Computed values

r2SCAN+SOC + Boltzmann transport with a constant mean free path gives Sr₂Pd₃P₃ [No. 71] (r2SCAN structure, axes a < b < c) (remark: the same calculation in r2SCAN missed its lab check; a component's sign depends on the scattering that is assumed; so anisotropic that a polycrystal's value can lie far from the mean) a low-field ordinary Hall constant at 295 K for a field applied along the a direction (positive if hole-like) of 4.66 ×10⁻¹⁰ m³/C, a normal Hall coefficient at 295 K (low field along b, negative for n-type conduction) of 9.81 ×10⁻¹⁰ m³/C, an ordinary Hall coefficient R0 in the low-field limit (T = 295 K, H ∥ c, negative for electrons) of 0.809 ×10⁻¹⁰ m³/C and an orientation-averaged normal Hall coefficient at 295 K (low field, negative for n-type conduction) of 5.09 ×10⁻¹⁰ m³/C.